* CuHg2GaTe3S [No. 8]: DFT-r2SCAN ΔE_mix vs. I-42m CuHg2GaS4 and I-42m CuHg2GaTe4 19.71 meV per atom
* CuHg2GaTeS3 [No. 8]: r2SCANh (remark: doubtful: it includes the strain energy of another functional's geometry) ΔE_mix vs. I-42m CuHg2GaS4 and I-42m CuHg2GaTe4 25.24 meV per atom
* CuHg2GaTe2S2 [No. 5]: LAK (remark: doubtful: it includes the strain energy of another functional's geometry) ΔE_mix vs. I-42m CuHg2GaS4 and I-42m CuHg2GaTe4 21.04 meV per atom